Zr2Mo5CrN8 (P2/m), +3.6% biaxial strain in the (001) plane, other dimensions held
functional: GGA-PBEsol
remark: doubtful
magnetic moment per atom: 0.07 Bohr magnetons per atom

Co$_3$Pd$_3$In$_2$Bi$_2$ (Pmm2)
functional: r²SCAN
magnetic moment per atom: 0.31 Bohr magnetons per atom

Zr$_2$V$_6$PbO$_{18}$ (P-1)
functional: PBE+U
magnetic moment per atom: 0.00 Bohr magnetons per atom

Fe$_2$CoNi (P4/mmm), +1% [001] uniaxial strain, lateral dimensions fixed
functional: LDA
magnetic moment per atom: 1.91 Bohr magnetons per atom

Cr$_4$OF$_{11}$ (C2)
functional: PBE+U
magnetic moment per atom: 0.69 Bohr magnetons per atom

Ba$_2$TiRuO$_6$ (P4/mmm)
functional: HSE
magnetic moment per atom: 0.20 Bohr magnetons per atom

BiFeO3 (R3c), -1.5% biaxial strain in the (0001) plane, other dimensions held
functional: LDA
remark: not the ground state
magnetic moment per atom: 0.59 Bohr magnetons per atom
experiment: BiFeO3 (perovskite): saturation moment per atom 0.01 μB (in a saturating field, 5 K, weak ferromagnetism of canted antiferromagnet, epitaxial film, SQUID magnetometry)

CuH$_4$CoO$_4$ (P-1)
functional: LDA
magnetic moment per atom: 0.30 Bohr magnetons per atom